Simulation summary

Q: What does rev-vdW-DF2 give for SiH2I2 on the clean Ta-terminated (0001) surface of θ-TaN (coverage 1.12 per nm², reacted: split into SiH2 (on Ta) and 2 × I (on Ta), 2 I-Si bonds opened) (remark: the surface is metastable, as it has a lower form)?
A: The shortest bond from adsorbate Si to surface Ta is 2.52 Å.